Calculated properties

We ran DFT-r2SCAN on an O atom (bonded to 2 Ga and 1 Zn; 3.33 Å from the defect) at interstitial H (charge +1; as a hydroxyl; nearest metals Ga at 2.3 Å, Zn at 2.5 Å, Zn at 2.9 Å, In at 3.0 Å and In at 3.1 Å) in a-InGaZnO (In:Ga:Zn = 2:2:1) (remark: not checked against measurements; a learned potential made the glass; without the cell's charged background, about 0.2 eV higher per unit of positive charge; with the core hole its sign may differ) and found that its initial-state O 1s core-level binding energy shift relative to the O average in the defect-free film is -0.48 eV and its initial-state contribution to the O 1s binding energy shift, referenced to the same atom with no defect present is 0.26 eV.
We ran DFT-r2SCAN on an O atom (bonded to 1 In, 1 Ga and 2 Zn; 2.52 Å from the defect) at interstitial H (charge -1; as a hydroxyl; nearest metals Ga at 2.3 Å, Ga at 2.4 Å, Zn at 2.6 Å, Zn at 2.6 Å and Zn at 2.6 Å) in amorphous In-Ga-Zn oxide (In:Ga:Zn = 2:1:1) (remark: not checked against measurements; a learned potential made the glass; it may ionize in a larger cell; metals trap two of the electrons, and in HSE06 such forms are almost never as stable as charge +1; without the cell's charged background, about 0.2 eV higher per unit of positive charge; with the core hole its sign may differ) and found that its initial-state O 1s core-level binding energy shift relative to the O average in the defect-free film is 0.39 eV and its initial-state contribution to the O 1s binding energy shift, referenced to the same atom with no defect present is -0.05 eV.
When an O atom (bonded to 2 In and 1 Ga; 2.29 Å from the defect) at interstitial H (charge +1; as a hydroxyl; nearest metals Zn at 2.2 Å, Zn at 2.4 Å, In at 2.5 Å, Ga at 2.7 Å and Ga at 2.8 Å) in InGaZnO$_{4}$ with an amorphous structure is calculated with DFT-r2SCAN (remark: not checked against measurements; a learned potential made the glass; without the cell's charged background, about 0.2 eV higher per unit of positive charge; with the core hole its sign may differ), the initial-state O 1s core-level binding energy shift relative to the O average in the defect-free film is -0.42 eV and the initial-state contribution to the O 1s binding energy shift, referenced to the same atom with no defect present is -0.01 eV.
We ran DFT-r2SCAN on an O atom (bonded to 3 In and 1 Ga; 3.56 Å from the defect) at interstitial H (charge -1; as a hydroxyl; nearest metals In at 2.7 Å, In at 2.7 Å, In at 2.7 Å, In at 2.8 Å and In at 2.9 Å) in non-crystalline In-Ga oxide of metal composition In:Ga = 3:1 (remark: not checked against measurements; a learned potential made the glass; it may ionize in a larger cell; metals trap two of the electrons, and in HSE06 such forms are almost never as stable as charge +1; without the cell's charged background, about 0.2 eV higher per unit of positive charge; with the core hole its sign may differ) and found that its initial-state O 1s core-level binding energy shift relative to the O average in the defect-free film is 0.33 eV and its initial-state contribution to the O 1s binding energy shift, referenced to the same atom with no defect present is 0.16 eV.
When an O atom (bonded to 3 Ga; 3.60 Å from the defect) at an O vacancy holding two H (charge +2; as one H on metal and a hydroxyl; the missing O was bonded to 3 Ga; nearest metals Ga at 1.8 Å, Ga at 1.8 Å, Ga at 2.6 Å, Ga at 3.1 Å and Ga at 3.5 Å) in Ga$_{2}$O$_{3}$ with an amorphous structure is calculated with DFT-r2SCAN (remark: not checked against measurements; a learned potential made the glass; without the cell's charged background, about 0.2 eV higher per unit of positive charge; with the core hole its sign may differ), the initial-state O 1s core-level binding energy shift relative to the O average in the defect-free film is 0.13 eV and the initial-state contribution to the O 1s binding energy shift, referenced to the same atom with no defect present is 0.13 eV.
When an O atom (bonded to 1 In and 2 Ga; 2.97 Å from the defect) at interstitial H (charge +1; as a hydroxyl; nearest metals Ga at 2.4 Å, Ga at 2.5 Å, In at 2.5 Å, Ga at 2.8 Å and Ga at 2.9 Å) in non-crystalline In-Ga oxide of metal composition In:Ga = 1:5 is calculated with DFT-r2SCAN (remark: not checked against measurements; a learned potential made the glass; without the cell's charged background, about 0.2 eV higher per unit of positive charge; with the core hole its sign may differ), the initial-state O 1s core-level binding energy shift relative to the O average in the defect-free film is 0.41 eV and the initial-state contribution to the O 1s binding energy shift, referenced to the same atom with no defect present is 0.05 eV.
When an O atom (neighbours Ga at 1.83 Å (which has 4 O), Ga at 1.84 Å (4 O), Zn at 2.08 Å (5 O); 2.86 Å from the defect) at an O vacancy holding one H (charge -1; as H on metal; the missing O was bonded to 1 In and 2 Ga; nearest metals Ga at 1.8 Å, Ga at 2.0 Å, Ga at 2.8 Å, In at 3.0 Å and Zn at 3.3 Å) in amorphous In-Ga-Zn oxide (In:Ga:Zn = 1:3:2) is calculated with DFT-r2SCAN (remark: not checked against measurements; a learned potential made the glass; metals trap two of the electrons, and in HSE06 such forms are almost never as stable as charge +1; includes a lasting rearrangement of the glass; without the cell's charged background, about 0.2 eV higher per unit of positive charge; with the core hole its sign may differ), the initial-state O 1s core-level binding energy shift relative to the O average in the defect-free film is -0.59 eV and the initial-state contribution to the O 1s binding energy shift, referenced to the same atom with no defect present is -0.73 eV.
When an O atom (bonded to 1 In, 1 Ga and 1 Zn; 3.21 Å from the defect) at an O vacancy holding one H (charge +1; as H on metal; the missing O was bonded to 1 In, 1 Ga and 1 Zn; nearest metals Ga at 1.8 Å, Zn at 1.9 Å, In at 2.2 Å, In at 3.5 Å and Ga at 3.5 Å) in a-InGaZnO (In:Ga:Zn = 2:1:2) is calculated with DFT-r2SCAN (remark: not checked against measurements; a learned potential made the glass; without the cell's charged background, about 0.2 eV higher per unit of positive charge; with the core hole its sign may differ), the initial-state O 1s core-level binding energy shift relative to the O average in the defect-free film is -0.23 eV and the initial-state contribution to the O 1s binding energy shift, referenced to the same atom with no defect present is 0.10 eV.
We ran DFT-r2SCAN on an O atom (bonded to 4 In; to 3 In without the defect; 3.07 Å from the defect) at an O vacancy holding two H (charge 0; as two H on metals; the missing O was bonded to 2 In, 1 Ga and 1 Zn; nearest metals Ga at 2.0 Å, In at 2.4 Å, Zn at 2.4 Å, In at 2.5 Å and In at 3.2 Å) in a-InGaZnO (In:Ga:Zn = 4:1:1) (remark: not checked against measurements; a learned potential made the glass; with the core hole its sign may differ) and found that its initial-state O 1s core-level binding energy shift relative to the O average in the defect-free film is -0.24 eV and its initial-state contribution to the O 1s binding energy shift, referenced to the same atom with no defect present is -0.09 eV.
When an O atom (bonded to 3 Ga; 3.89 Å from the defect) at interstitial H (charge +1; as a hydroxyl; nearest metals Zn at 2.4 Å, Zn at 2.5 Å, Zn at 2.7 Å, Ga at 3.1 Å and Ga at 3.1 Å) in amorphous In-Ga-Zn oxide (In:Ga:Zn = 1:2:1) is calculated with DFT-r2SCAN (remark: not checked against measurements; a learned potential made the glass; without the cell's charged background, about 0.2 eV higher per unit of positive charge; with the core hole its sign may differ), the initial-state O 1s core-level binding energy shift relative to the O average in the defect-free film is 0.82 eV and the initial-state contribution to the O 1s binding energy shift, referenced to the same atom with no defect present is 0.14 eV.
We ran DFT-r2SCAN on an O atom (of a hydroxyl; neighbours In at 2.23 Å (which has 6 O), In at 2.32 Å (6 O), In at 2.33 Å (6 O); H at 0.970 Å; 0.97 Å from the defect) at interstitial H (charge +1; as a hydroxyl; nearest metals In at 2.5 Å, In at 2.6 Å, In at 2.7 Å, In at 2.8 Å and In at 3.0 Å) in amorphous In2O3 (remark: not checked against measurements; a learned potential made the glass; without the cell's charged background, about 0.2 eV higher per unit of positive charge; with the core hole its sign may differ) and found that its initial-state O 1s core-level binding energy shift relative to the O average in the defect-free film is 1.11 eV and its initial-state contribution to the O 1s binding energy shift, referenced to the same atom with no defect present is 1.61 eV.
We ran DFT-r2SCAN on an O atom (bonded to 3 In and 1 Zn; 2.73 Å from the defect) at an O vacancy (charge +2; the missing O was bonded to 3 In and 1 Zn; nearest metals Zn at 2.1 Å, In at 2.4 Å, In at 2.6 Å, In at 2.7 Å and Zn at 2.8 Å) in non-crystalline In-Zn oxide of metal composition In:Zn = 1:1 (remark: not checked against measurements; a learned potential made the glass; without the cell's charged background, about 0.2 eV higher per unit of positive charge; with the core hole its sign may differ) and found that its initial-state O 1s core-level binding energy shift relative to the O average in the defect-free film is -0.11 eV and its initial-state contribution to the O 1s binding energy shift, referenced to the same atom with no defect present is 0.38 eV.
When an O atom (bonded to 1 In and 2 Ga; 1.74 Å from the defect) at interstitial H (charge +1; as a hydroxyl; nearest metals Zn at 2.3 Å, Zn at 2.5 Å, Ga at 2.5 Å, In at 2.9 Å and Ga at 3.0 Å) in a-InGaZnO (In:Ga:Zn = 1:1:2) is calculated with DFT-r2SCAN (remark: not checked against measurements; a learned potential made the glass; without the cell's charged background, about 0.2 eV higher per unit of positive charge; with the core hole its sign may differ), the initial-state O 1s core-level binding energy shift relative to the O average in the defect-free film is -0.20 eV and the initial-state contribution to the O 1s binding energy shift, referenced to the same atom with no defect present is 0.17 eV.
We ran DFT-r2SCAN on an O atom (neighbours Zn at 1.94 Å (which has 4 O), Zn at 1.95 Å (4 O), Zn at 1.97 Å (3 O), Zn at 2.01 Å (3 O); 2.65 Å from the defect) at an O vacancy (charge 0; the missing O was bonded to 4 Zn; nearest metals Zn at 1.5 Å, Zn at 1.8 Å, Zn at 2.0 Å, Zn at 2.4 Å and Zn at 3.2 Å) in non-crystalline In-Zn oxide of metal composition In:Zn = 1:5 (remark: not checked against measurements; a learned potential made the glass; with the core hole its sign may differ) and found that its initial-state O 1s core-level binding energy shift relative to the O average in the defect-free film is 0.25 eV and its initial-state contribution to the O 1s binding energy shift, referenced to the same atom with no defect present is 0.18 eV.
When an O atom (bonded to 1 In and 1 Ga; to 2 In and 1 Ga without the defect; 2.72 Å from the defect) at interstitial H (charge -1; as H on metal; nearest metals In at 1.7 Å, In at 2.1 Å, Zn at 2.9 Å, Ga at 3.0 Å and In at 3.1 Å) in amorphous In-Ga-Zn oxide (In:Ga:Zn = 4:2:3) is calculated with DFT-r2SCAN (remark: not checked against measurements; a learned potential made the glass; usually not the lowest form at this charge; without the cell's charged background, about 0.2 eV higher per unit of positive charge; with the core hole its sign may differ), the initial-state O 1s core-level binding energy shift relative to the O average in the defect-free film is -0.43 eV and the initial-state contribution to the O 1s binding energy shift, referenced to the same atom with no defect present is -0.31 eV.
We ran DFT-r2SCAN on an O atom (bonded to 1 Ga and 2 Zn; 3.03 Å from the defect) at an O vacancy holding one H (charge +1; as H on metal; the missing O was bonded to 4 Zn; nearest metals Zn at 1.7 Å, Zn at 2.1 Å, Zn at 2.8 Å, Zn at 3.2 Å and Zn at 3.6 Å) in non-crystalline Ga-Zn oxide of metal composition Ga:Zn = 1:5 (remark: not checked against measurements; a learned potential made the glass; includes a lasting rearrangement of the glass; without the cell's charged background, about 0.2 eV higher per unit of positive charge; with the core hole its sign may differ) and found that its initial-state O 1s core-level binding energy shift relative to the O average in the defect-free film is -0.09 eV and its initial-state contribution to the O 1s binding energy shift, referenced to the same atom with no defect present is 0.01 eV.
We ran DFT-r2SCAN on an O atom (bonded to 2 Ga and 1 Zn; 3.34 Å from the defect) at an O vacancy holding one H (charge +1; as H on metal; the missing O was bonded to 1 In, 2 Ga and 1 Zn; nearest metals Ga at 2.0 Å, Ga at 2.2 Å, Zn at 2.2 Å, In at 2.6 Å and Ga at 2.9 Å) in amorphous In-Ga-Zn oxide (In:Ga:Zn = 2:3:1) (remark: not checked against measurements; a learned potential made the glass; includes a lasting rearrangement of the glass; without the cell's charged background, about 0.2 eV higher per unit of positive charge; with the core hole its sign may differ) and found that its initial-state O 1s core-level binding energy shift relative to the O average in the defect-free film is -0.11 eV and its initial-state contribution to the O 1s binding energy shift, referenced to the same atom with no defect present is 0.30 eV.
We ran DFT-r2SCAN on an O atom (bonded to 1 In, 1 Ga and 1 Zn; 3.31 Å from the defect) at an O vacancy (charge +2; the missing O was bonded to 2 In and 2 Zn; nearest metals In at 2.2 Å, In at 2.3 Å, Zn at 2.4 Å, Zn at 2.8 Å and Zn at 3.0 Å) in a-InGaZnO (In:Ga:Zn = 3:1:1) (remark: not checked against measurements; a learned potential made the glass; without the cell's charged background, about 0.2 eV higher per unit of positive charge; with the core hole its sign may differ) and found that its initial-state O 1s core-level binding energy shift relative to the O average in the defect-free film is 0.35 eV and its initial-state contribution to the O 1s binding energy shift, referenced to the same atom with no defect present is 0.12 eV.
We ran DFT-r2SCAN on an O atom (bonded to 2 In and 1 Ga; to 3 In and 1 Ga without the defect; 3.06 Å from the defect) at an O vacancy holding one H (charge -1; as H on metal; the missing O was bonded to 2 In and 1 Ga; nearest metals In at 1.4 Å, In at 1.9 Å, Ga at 2.2 Å, In at 3.4 Å and In at 3.4 Å) in non-crystalline In-Ga oxide of metal composition In:Ga = 2:1 (remark: not checked against measurements; a learned potential made the glass; metals trap two of the electrons, and in HSE06 such forms are almost never as stable as charge +1; without the cell's charged background, about 0.2 eV higher per unit of positive charge; with the core hole its sign may differ) and found that its initial-state O 1s core-level binding energy shift relative to the O average in the defect-free film is -0.33 eV and its initial-state contribution to the O 1s binding energy shift, referenced to the same atom with no defect present is -0.56 eV.
We ran DFT-r2SCAN on an O atom (bonded to 2 In, 1 Ga and 1 Zn; 3.43 Å from the defect) at interstitial H (charge +1; as a hydroxyl; nearest metals Zn at 2.3 Å, In at 2.6 Å, In at 2.7 Å, In at 2.7 Å and Zn at 3.0 Å) in a-InGaZnO (In:Ga:Zn = 5:1:3) (remark: not checked against measurements; a learned potential made the glass; without the cell's charged background, about 0.2 eV higher per unit of positive charge; with the core hole its sign may differ) and found that its initial-state O 1s core-level binding energy shift relative to the O average in the defect-free film is 0.64 eV and its initial-state contribution to the O 1s binding energy shift, referenced to the same atom with no defect present is 0.03 eV.
When an O atom (bonded to 1 In and 3 Zn; 2.90 Å from the defect) at an O vacancy (charge 0; the missing O was bonded to 2 In and 2 Zn; nearest metals Zn at 1.7 Å, In at 1.8 Å, In at 2.1 Å, Zn at 2.9 Å and Zn at 3.5 Å) in non-crystalline In-Zn oxide of metal composition In:Zn = 1:2 is calculated with DFT-r2SCAN (remark: not checked against measurements; a learned potential made the glass; it may ionize in a larger cell; with the core hole its sign may differ), the initial-state O 1s core-level binding energy shift relative to the O average in the defect-free film is 0.03 eV and the initial-state contribution to the O 1s binding energy shift, referenced to the same atom with no defect present is -0.05 eV.
We ran DFT-r2SCAN on an O atom (bonded to 2 Ga and 1 Zn; 2.89 Å from the defect) at an O vacancy (charge 0; the missing O was bonded to 2 Ga and 1 Zn; nearest metals Ga at 1.5 Å, Ga at 1.7 Å, Zn at 2.2 Å, Ga at 3.2 Å and Ga at 3.3 Å) in non-crystalline Ga-Zn oxide of metal composition Ga:Zn = 2:1 (remark: not checked against measurements; a learned potential made the glass; with the core hole its sign may differ) and found that its initial-state O 1s core-level binding energy shift relative to the O average in the defect-free film is 0.51 eV and its initial-state contribution to the O 1s binding energy shift, referenced to the same atom with no defect present is 0.31 eV.
We ran DFT-r2SCAN on an O atom (bonded to 2 Ga and 1 Zn; 3.36 Å from the defect) at an O vacancy (charge 0; the missing O was bonded to 1 In and 1 Ga; nearest metals Ga at 1.6 Å, In at 1.7 Å, Ga at 2.8 Å, Zn at 3.0 Å and Ga at 3.7 Å) in a-InGaZnO (In:Ga:Zn = 1:4:1) (remark: not checked against measurements; a learned potential made the glass; with the core hole its sign may differ) and found that its initial-state O 1s core-level binding energy shift relative to the O average in the defect-free film is 0.04 eV and its initial-state contribution to the O 1s binding energy shift, referenced to the same atom with no defect present is -0.17 eV.
We ran DFT-r2SCAN on an O atom (bonded to 4 Zn; 3.41 Å from the defect) at an O vacancy (charge +2; the missing O was bonded to 2 In and 2 Zn; nearest metals Zn at 2.0 Å, Zn at 2.4 Å, In at 2.4 Å, In at 2.7 Å and Zn at 3.0 Å) in amorphous In-Ga-Zn oxide (In:Ga:Zn = 5:1:6) (remark: not checked against measurements; a learned potential made the glass; without the cell's charged background, about 0.2 eV higher per unit of positive charge; with the core hole its sign may differ) and found that its initial-state O 1s core-level binding energy shift relative to the O average in the defect-free film is 0.24 eV and its initial-state contribution to the O 1s binding energy shift, referenced to the same atom with no defect present is 0.37 eV.